DFT results

melt-quenched amorphous InGaZnO4 (quench rate 3 K/ps), O atom (bonded to 1 Ga and 3 Zn; 3.44 Å from the defect) at an O vacancy (charge 0; the missing O was bonded to 2 In and 1 Zn; nearest metals In at 1.8 Å, In at 1.9 Å, Zn at 2.0 Å, Ga at 3.0 Å and Zn at 3.4 Å) by r2SCAN (remark: such values missed their lab check; a learned potential made the glass) → ¹⁷O quadrupole coupling C_Q (eQV_zz/h) 3.75 MHz, EFG asymmetry parameter η 0.24
amorphous In-Ga-Zn-O (In:Ga:Zn = 10:1:1), O atom (bonded to 4 In at 2.12 to 2.52 Å), defect-free, melt-quenched sample 4 by r2SCAN with semicore states (remark: such values missed their lab check; a learned potential made the glass) → ¹⁷O quadrupole coupling C_Q (eQV_zz/h) 1.21 MHz
amorphous In-Ga-Zn oxide (In:Ga:Zn = 2:1:1), O atom (bonded to 2 In and 1 Ga at 1.85 to 2.09 Å), defect-free, quenched sample 7 by HSE06 on r2SCAN geometries (remark: such values missed their lab check; a learned potential made the glass) → ¹⁷O quadrupole coupling C_Q (eQV_zz/h) 4.88 MHz
amorphous In-Ga-Zn-O (In:Ga:Zn = 1:3:2), O atom (bonded to 1 In, 1 Ga and 1 Zn; 2.73 Å from the defect) at interstitial H (charge -1; as a hydroxyl; nearest metals Ga at 2.3 Å, Zn at 2.6 Å, Ga at 2.7 Å, Zn at 2.9 Å and Zn at 3.3 Å) by r2SCAN (remark: such values missed their lab check; a learned potential made the glass; metals trap two of the electrons, and in HSE06 such forms are almost never as stable as charge +1) → ¹⁷O quadrupole coupling C_Q (eQV_zz/h) 4.04 MHz, EFG asymmetry parameter η 0.30
amorphous In-Ga oxide (In:Ga = 2:1), O atom (bonded to 3 In; 3.04 Å from the defect) at an O vacancy (charge 0; the missing O was bonded to 4 In; nearest metals In at 1.9 Å, In at 2.1 Å, In at 2.2 Å, In at 2.6 Å and In at 3.6 Å) by r2SCAN (remark: such values missed their lab check; a learned potential made the glass; it may ionize in a larger cell) → ¹⁷O quadrupole coupling C_Q (eQV_zz/h) 5.38 MHz, EFG asymmetry parameter η 0.63